rev-vdW-DF2 run on trigonal TiPt₂Se₆ in P3̄m1 finished: volume per atom = 21.8 Å³ per atom
MACE-MPA-0 (machine-learned potential) run on Mg2HgZn2O5 in R3m (remark: without LO-TO splitting) finished: highest optical phonon frequency at Γ = 550 cm-1
HSEsol run on monoclinic Tl₃TeBr in C2/m, +1.5% isotropic strain within the (100) plane finished: calculated minimum direct energy gap = 1.071 eV
r²SCAN+D3(BJ) run on tetragonal Cu₂ZnSnSe₄ in I4̄2m, +2% isotropic strain within the (110) plane finished: E_strained − E_unstrained = 6.599 meV atom⁻¹, mean biaxial stress (tension positive) = 2.312 GPa
r²SCAN+D3(BJ) run on rhombohedral Ba₃La₄O₉ in R3 (remark: doubtful) finished: hole eff. mass (directional harmonic avg.) = 2.294 mₑ
HSE06 run on HgPbSSe in P63mc finished: calculated minimum direct energy gap = 1.293 eV
rSCAN run on rhombohedral graphite (C) in R-3m, -1.6% biaxial strain in the (0001) plane finished: calculated bandgap = 0.00 eV [expt.: unstrained C (diamond, Fd-3m): band gap = 5.5 eV (300 K)]
PET-MAD-S 1.6+D3(BJ) (machine-learned potential) run on trigonal Ga₂AlAs₃ in P3m1, at a pressure of 4 GPa finished: isotropic average of the lattice thermal conductivity tensor at 300 K = 39.61 W/mK, κph(300 K) perpendicular to the c axis = 41.70 W/mK, lattice contribution to the c-axis thermal conductivity at 300 K = 35.44 W/mK, mean κ_lat of the monoisotopic crystal at T = 300 K = 40.23 W/mK